Calculated properties

Calculations on Re at an Ni site in a-Ni₅₅W₄₅ (mean over sites) with r²SCAN (remark: not checked against measurements; a learned potential made the glass; only 1 site gave a value; sites were chosen for an easy hop of the host's atom) yield a barrier to hop into a neighbouring Ni vacancy of 0.42 eV.
With PBEsol on r2SCAN geometries, we obtain for Ti at an Ni site in a-Ni₅₀Ta₅₀ (mean over sites) (remark: not checked against measurements; a learned potential made the glass; some hops end in hardly any well; only 1 site gave a value; sites were chosen for an easy hop of the host's atom) a barrier to hop into a neighbouring Ni vacancy of 2.76 eV.